Computed values

BeAg2SnTe4 [I-4] by r²SCANh -> calculated band gap 1.21 eV
Pt8PdCu2 [C2/m], (001) surface, 11.8 Å film by r2SCAN meta-GGA -> calculated band gap 0.00 eV
ordered Hf2Sn0.5Ge0.5(101) surface [P4/mcc], 6.3 Å thick by optPBE-vdW -> calculated band gap 0.00 eV
Ca5MnP4(010) surface [Cm], 6.1 Å thick by r²SCAN+rVV10 (remark: not the ground state; doubtful: so small a gap may close between the k-points) -> calculated band gap 0.05 eV
RuP3 [P-1], (001) surface, 18.1 Å film by DFT-LDA -> calculated band gap 0.00 eV
RhAg8(110) surface [I4/mmm], 12.0 Å thick by HSE12s -> calculated band gap 0.00 eV
Mg7ScRh2Ag6 [I4mm] by HSE06 hybrid DFT -> calculated band gap 0.00 eV
Hf5NbFe4(101) surface [P4/mmm], 12.2 Å thick by r2SCAN meta-GGA -> calculated band gap 0.00 eV
BaSrNCl(11-20) surface [R3m], 11.8 Å thick by HSE12s -> calculated band gap 1.62 eV
ScSbSeTe2 [C2/m], two-dimensional structure, 2-layer-thick film by HISS+SOC -> calculated band gap 1.63 eV
La3ZnIn2 [P-3m1] by N12 -> calculated band gap 0.00 eV
Ag3Al(100) surface [C2/m], 10.0 Å thick by PBEsol+D3(BJ) -> calculated band gap 0.00 eV